Q: What does PET-OMat-S (machine-learned potential) give for YSc2AlN4 (yttrium scandium aluminum nitride) [Pmmm]?
A: The Hill shear modulus is 128.0 GPa, the Hill Young's modulus EH is 313.7 GPa, the isotropic Poisson ratio (VRH) is 0.225, the vL (polycrystal) is 8.798 km s⁻¹, the aggregate shear-wave velocity VS is 5.239 km s⁻¹ and the Debye temperature from elastic wave velocities is 761.6 K.

Q: What does r²SCAN give for Mg5PbSSe5 [R3]?
A: The Hill shear modulus is 13.51 GPa, the Hill Young's modulus EH is 36.84 GPa, the elastic constant C11 is 66.56 GPa, the elastic constant C12 is 42.84 GPa and the elastic constant C13 is 34.05 GPa.

Task: estimate the PET-MAD-S 1.6 (machine-learned potential) result for SrCu2SnSb2 (strontium copper tin antimonide) [P-3m1].
Answer: Hill shear modulus 25.26 GPa, Hill Young's modulus EH 65.40 GPa, elastic constant C11 102.9 GPa, elastic constant C12 54.51 GPa, elastic constant C13 30.77 GPa and elastic constant C33 64.22 GPa

Q: What does MACE-MPA-0 (machine-learned potential) give for Ir4NiCu5 intermetallic [P3m1]?
A: The Hill shear modulus is 85.04 GPa, the Hill Young's modulus EH is 225.7 GPa, the elastic constant C11 is 387.5 GPa, the elastic constant C12 is 194.2 GPa, the elastic constant C13 is 123.2 GPa and the elastic constant C33 is 323.1 GPa.

Q: What does PET-OMat-S+D3(BJ) (machine-learned potential) give for RbAlS2 [C2/c]?
A: The Hill shear modulus is 8.22 GPa, the Hill Young's modulus EH is 21.66 GPa, the energy relative to the Immm phase is -19.09 meV per atom, the isotropic Poisson ratio (VRH) is 0.317, the vL (polycrystal) is 3.394 km s⁻¹ and the aggregate shear-wave velocity VS is 1.756 km s⁻¹.

Q: What does PET-OMat-S (machine-learned potential) give for Ir2In5 intermetallic [C2/c]?
A: The Hill shear modulus is 30.22 GPa, the Hill Young's modulus EH is 81.48 GPa, the isotropic Poisson ratio (VRH) is 0.348, the vL (polycrystal) is 3.484 km s⁻¹, the aggregate shear-wave velocity VS is 1.681 km s⁻¹ and the Debye temperature from elastic wave velocities is 203.1 K.

Q: What does GGA-PBEsol give for CdNbF6 (cadmium niobium fluoride) [Fm-3m]?
A: The Hill shear modulus is 21.00 GPa, the Hill Young's modulus EH is 57.56 GPa, the elastic constant C11 is 164.9 GPa, the elastic constant C12 is 28.34 GPa, the elastic constant C44 is 6.80 GPa and the isotropic Poisson ratio (VRH) is 0.370.

Task: estimate the Stillinger-Weber (force field) result for Hg3Zn3SeTe5 [P3m1].
Answer: Hill shear modulus 17.59 GPa, Hill Young's modulus EH 47.16 GPa, elastic constant C11 71.56 GPa, elastic constant C12 37.52 GPa, elastic constant C13 35.86 GPa and elastic constant C33 81.85 GPa

Task: estimate the GGA-PBEsol result for AlGaN2 [P3m1].
Answer: Hill shear modulus 113.3 GPa, Hill Young's modulus EH 285.0 GPa, elastic constant C11 363.0 GPa, elastic constant C12 132.5 GPa and elastic constant C13 98.49 GPa

Q: What does r²SCAN give for GaIn3N3As [P3m1]?
A: The Hill shear modulus is 36.88 GPa, the Hill Young's modulus EH is 99.31 GPa, the elastic constant C11 is 166.7 GPa, the elastic constant C12 is 70.52 GPa, the elastic constant C13 is 73.20 GPa and the elastic constant C33 is 209.2 GPa.

Task: estimate the GGA-PBEsol result for KNaNb2Se6 [Cmm2].
Answer: Hill shear modulus 12.44 GPa, Hill Young's modulus EH 32.92 GPa, isotropic Poisson ratio (VRH) 0.323, vL (polycrystal) 3.177 km s⁻¹, aggregate shear-wave velocity VS 1.625 km s⁻¹ and Debye temperature from elastic wave velocities 184.3 K

Q: What does GGA-PBEsol give for Li3TaNb2Co3Al3 [P1]?
A: The Hill shear modulus is 81.15 GPa, the Hill Young's modulus EH is 202.0 GPa, the highest Γ-point phonon frequency of the simulation cell is 531.1 1/cm, the total energy with respect to the Imm2 configuration with 100% unlike-atom pairs is 160.7 meV per atom, the isotropic Poisson ratio (VRH) is 0.245 and the vL (polycrystal) is 5.979 km s⁻¹.

Task: estimate the PET-OMat-S (machine-learned potential) result for CdSn4Se5 (cadmium tin selenide) [R-3m].
Answer: Hill shear modulus 15.34 GPa, Hill Young's modulus EH 41.69 GPa, elastic constant C11 67.19 GPa, elastic constant C12 39.82 GPa, elastic constant C13 40.10 GPa and elastic constant C33 67.37 GPa

Task: estimate the SG4 result for Mg3Hg3Se5Te [P3m1] (on the lattice of Cd3Hg3Se5Te).
Answer: Hill shear modulus 13.99 GPa, Hill Young's modulus EH 37.51 GPa, elastic constant C11 63.30 GPa, elastic constant C12 31.14 GPa, elastic constant C13 25.10 GPa and elastic constant C33 64.07 GPa

Q: What does GGA-PBEsol give for KSiN5O2 [P21/c]?
A: The Hill shear modulus is 9.93 GPa, the Hill Young's modulus EH is 24.16 GPa, the isotropic Poisson ratio (VRH) is 0.217, the vL (polycrystal) is 3.729 km s⁻¹ and the aggregate shear-wave velocity VS is 2.242 km s⁻¹.

Q: What does GGA-PBEsol give for CsHF2 [P63/mmc]?
A: The Hill shear modulus is 2.53 GPa, the Hill Young's modulus EH is 7.23 GPa, the elastic constant C11 is 22.64 GPa, the elastic constant C12 is 13.77 GPa and the elastic constant C13 is 14.08 GPa.

Q: What does MACE-MPA-0 (machine-learned potential) give for MnCo8Pt2Pd intermetallic [Amm2]?
A: The Hill shear modulus is 100.8 GPa, the Hill Young's modulus EH is 257.0 GPa, the isotropic Poisson ratio (VRH) is 0.275, the vL (polycrystal) is 5.350 km s⁻¹, the aggregate shear-wave velocity VS is 2.983 km s⁻¹ and the Debye temperature from elastic wave velocities is 426.2 K.

Task: estimate the DFT-LDA result for TiCu3 [Pm-3m] (remark: doubtful).
Answer: Hill shear modulus 41.34 GPa, Hill Young's modulus EH 114.6 GPa, elastic constant C11 192.9 GPa, elastic constant C12 153.8 GPa, elastic constant C44 67.88 GPa and isotropic Poisson ratio (VRH) 0.386

Q: What does PET-MAD-S 1.6 (machine-learned potential) give for BaCaPCl [R3m]?
A: The Hill shear modulus is 16.95 GPa, the Hill Young's modulus EH is 43.42 GPa, the elastic constant C11 is 59.00 GPa, the elastic constant C12 is 23.36 GPa, the elastic constant C13 is 20.60 GPa and the elastic constant C33 is 50.93 GPa.

Task: estimate the MACE-MPA-0 (machine-learned potential) result for GaAl5As4Sb2 [P3m1].
Answer: Hill shear modulus 28.77 GPa, Hill Young's modulus EH 75.50 GPa, elastic constant C11 104.2 GPa, elastic constant C12 49.22 GPa, elastic constant C13 41.88 GPa and elastic constant C33 129.7 GPa

Task: estimate the SevenNet-l3i5 (machine-learned potential) result for NbMoCr2N2 (niobium molybdenum chromium nitride) [P4mm].
Answer: Hill shear modulus 60.79 GPa, Hill Young's modulus EH 164.7 GPa, elastic constant C11 305.5 GPa, elastic constant C12 217.3 GPa, elastic constant C13 121.3 GPa and elastic constant C33 227.4 GPa

Q: What does PET-OMAD-S (machine-learned potential) give for Cu2ZnSiSSe3 [Cc]?
A: The Hill shear modulus is 30.44 GPa, the Hill Young's modulus EH is 80.35 GPa, the highest Γ-point phonon frequency of the simulation cell is 449.7 1/cm, the total energy with respect to the Cm configuration with 67% unlike-atom pairs is 3.121 meV per atom, the isotropic Poisson ratio (VRH) is 0.320 and the vL (polycrystal) is 4.742 km s⁻¹.

Q: What does PET-MAD-S 1.6 (machine-learned potential) give for BaLiBiTe3 [P21/m]?
A: The Hill shear modulus is 14.99 GPa, the Hill Young's modulus EH is 38.27 GPa, the isotropic Poisson ratio (VRH) is 0.276, the vL (polycrystal) is 2.896 km s⁻¹, the aggregate shear-wave velocity VS is 1.610 km s⁻¹ and the Debye temperature from elastic wave velocities is 162.9 K.

Q: What does PET-MAD-S 1.6 (machine-learned potential) give for Ba3Ag2Sb4 [C2/m]?
A: The Hill shear modulus is 17.77 GPa, the Hill Young's modulus EH is 46.31 GPa, the isotropic Poisson ratio (VRH) is 0.303, the vL (polycrystal) is 3.192 km s⁻¹, the aggregate shear-wave velocity VS is 1.698 km s⁻¹ and the Debye temperature from elastic wave velocities is 175.5 K.

Q: What does GGA-PBEsol give for LiSr2CuO4 [P4/mmm]?
A: The Hill shear modulus is 57.08 GPa, the Hill Young's modulus EH is 144.3 GPa, the elastic constant C11 is 240.2 GPa, the elastic constant C12 is 46.55 GPa, the elastic constant C13 is 41.34 GPa and the elastic constant C33 is 185.2 GPa.

Task: estimate the PET-OMat-S (machine-learned potential) result for YNiAl4Si2 (yttrium nickel aluminum silicide) [R-3m].
Answer: Hill shear modulus 46.37 GPa, Hill Young's modulus EH 117.1 GPa, elastic constant C11 148.7 GPa, elastic constant C12 54.94 GPa, elastic constant C13 51.89 GPa and elastic constant C33 127.9 GPa

Q: What does PET-OMat-S (machine-learned potential) give for PtPd2Al intermetallic [P4/mmm] (on the lattice of PtPd2In)?
A: The Hill shear modulus is 37.36 GPa, the Hill Young's modulus EH is 100.6 GPa, the elastic constant C11 is 135.7 GPa, the elastic constant C12 is 92.20 GPa, the elastic constant C13 is 94.56 GPa and the elastic constant C33 is 146.1 GPa.

Q: What does PET-OMAD-S (machine-learned potential) give for PtSbSe [P3m1]?
A: The Hill shear modulus is 21.18 GPa, the Hill Young's modulus EH is 57.71 GPa, the energy relative to the P213 phase is 53.26 meV per atom, the isotropic Poisson ratio (VRH) is 0.362, the vL (polycrystal) is 3.109 km s⁻¹ and the aggregate shear-wave velocity VS is 1.444 km s⁻¹.

Q: What does SevenNet-0 (machine-learned potential) give for Ti3Ge2SiN8 [R3m]?
A: The Hill shear modulus is 108.7 GPa, the Hill Young's modulus EH is 280.4 GPa, the elastic constant C11 is 373.3 GPa, the elastic constant C12 is 142.8 GPa, the elastic constant C13 is 137.0 GPa and the elastic constant C33 is 416.2 GPa.

Task: estimate the SevenNet-l3i5 (machine-learned potential) result for TaTi3V6W2 intermetallic [R-3m] (R-3m order with 50% unlike pairs).
Answer: Hill shear modulus 42.88 GPa, Hill Young's modulus EH 120.0 GPa, highest Γ-point phonon frequency of the simulation cell 287.4 1/cm, energy difference ΔE with respect to the R3m ordered configuration 0.928 meV per atom, isotropic Poisson ratio (VRH) 0.399 and vL (polycrystal) 5.353 km s⁻¹

Task: estimate the MACE-MPA-0 (machine-learned potential) result for LiZrPt2 [P4/mmm] (on the lattice of LiNbPt2).
Answer: Hill shear modulus 64.39 GPa, Hill Young's modulus EH 171.3 GPa, elastic constant C11 278.9 GPa, elastic constant C12 105.8 GPa, elastic constant C13 133.4 GPa and elastic constant C33 214.6 GPa

Q: What does MACE-MPA-0 (machine-learned potential) give for Rh3Zn2 [R-3m]?
A: The Hill shear modulus is 56.38 GPa, the Hill Young's modulus EH is 148.5 GPa, the elastic constant C11 is 259.4 GPa, the elastic constant C12 is 98.25 GPa, the elastic constant C13 is 82.14 GPa and the elastic constant C33 is 192.2 GPa.